Computed values

Crystal & Symmetry & Case & Method & Remark & A$_{iso}$(⁷⁵As) [MHz] & ⁷⁵As anisotropic hyperfine constant b (A∥ = a + 2b) [MHz] \\
\hline
zinc-blende GaAs & F-43m & interstitial W, charge +3, spin 3/2, about Td symmetry, nucleus: As with 4 Ga at 2.51 to 2.53 Å and 1 W at 2.81 Å, 2.81 Å from the atom with the most spin, mean of 6 alike & PBEsol on HSE06 geometries & the isotropic part lacks core polarization; in a test radical the isotropic part was over 25% off the all-electron value & 1.33 & 11.3 \\